DFT results

- Cs4Au7Sn2 in R-3m, r2SCAN structure: LAK + Boltzmann transport with a constant mean free path (remark: the same calculation in r2SCAN missed its lab check; a component's sign depends on the scattering that is assumed) ordinary Hall coefficient R_0 at 295 K in a weak field parallel to a (negative for electron-like carriers) 0.522 ×10⁻¹⁰ m³/C, normal Hall coefficient at 295 K in a weak magnetic field parallel to c (negative for n-type conduction) -34.6 ×10⁻¹⁰ m³/C, low-field ordinary Hall constant at 295 K, averaged over field directions (positive if hole-like) -11.2 ×10⁻¹⁰ m³/C